DFT results

We ran PBEsol on Zr4Ir4FeCoNi2Al4 in #121 (+3% isotropic strain within the (001) plane) and found that its density of states N(E) averaged over approximately E_F ± 0.4 eV is 0.549 states/eV per atom, its spin polarisation near the Fermi level is 12.63 %, its elastic strain energy is 12.24 meV/atom and its mean biaxial stress (tension positive) is 5.210 GPa.

When Fe6C3N2 in #166 (pressure: 6 GPa) is calculated with r2SCAN, the density of states N(E) averaged over approximately E_F ± 0.4 eV is 0.758 states/eV per atom.

When U3ReO12 in Im-3m is calculated with r2SCAN (remark: doubtful: the cells may be in different spin or electronic states, so their differences needn't come from the stated change), the density of states N(E) averaged over approximately E_F ± 0.4 eV is 0.324 states/eV per atom, the spin polarisation near the Fermi level is 81.15 % and the maximum local spin moment is 0.290 μ_B.

We ran MS1 on SiGe8C7 in #156 and found that its density of states N(E) averaged over approximately E_F ± 0.4 eV is 0.199 states/eV per atom.

We ran r2SCAN on Sn9Si2C in #156 and found that its density of states N(E) averaged over approximately E_F ± 0.4 eV is 0.184 states/eV per atom.

We ran r2SCAN on SrCo3V4O12 in Im-3 (remark: doubtful) and found that its density of states N(E) averaged over approximately E_F ± 0.4 eV is 0.480 states/eV per atom and its spin polarisation near the Fermi level is 82.18 %.

We ran PBEsol on Ni2MnSb in Pm-3m and found that its density of states N(E) averaged over approximately E_F ± 0.4 eV is 0.585 states/eV per atom, its spin polarisation near the Fermi level is -0.98 % and its maximum local spin moment is 3.513 μ_B.

We ran PBEsol on Mn5B6 in Cmmm (spins ferromagnetic) and found that its density of states N(E) averaged over approximately E_F ± 0.4 eV is 0.616 states/eV per atom, its spin polarisation near the Fermi level is 13.35 %, its Hill shear modulus is 180.6 GPa, its isotropic Young's modulus in the Voigt–Reuss–Hill (VRH) scheme is 444.0 GPa, its maximum local spin moment is 1.600 μ_B and its Voigt-Reuss-Hill Poisson ratio ν_VRH is 0.229.

We ran vdW-DF-cx on CrAl4 in I4/m (spins alternating (110) planes) and found that its density of states N(E) averaged over approximately E_F ± 0.4 eV is 0.559 states/eV per atom and its maximum local spin moment is 0.002 μ_B.

We ran r2SCAN on the Nb-Pd compound Nb6Pd7 in #166 and found that its density of states N(E) averaged over approximately E_F ± 0.4 eV is 1.037 states/eV per atom.

When vanadium titanium hafnium nitride (V2Ti3Hf2N7) in #160 is calculated with PBEsol, the density of states N(E) averaged over approximately E_F ± 0.4 eV is 0.494 states/eV per atom.

When TiMo3Si2C6 in #156 is calculated with r2SCAN (remark: doubtful: the average over energy may be far from the value at the Fermi level itself, and can even change the other way), the density of states N(E) averaged over approximately E_F ± 0.4 eV is 0.418 states/eV per atom.